r2SCAN+rVV10 gives a Ge dangling bond (backed by two Ge and one O) near the interface of Al2O3 on Ge(001) (0.3 Å into the Ge from interface 2, the lower (001) face of Ge against Al2O3, total charge 0, reaction: Ge-H + HF → Ge-F + H2) (remark: one path at one site in one model; the reactants have a lower arrangement; the products have a lower arrangement; not checked against measurements) a total-energy change from initial to final state of 0.66 eV.